* K5Sc3F14 (P4/mnc): HSE06 hybrid DFT calculated least direct gap 8.94 eV
* NaCaAsO4 (Pnma): HSE06 hybrid DFT calculated least direct gap 5.71 eV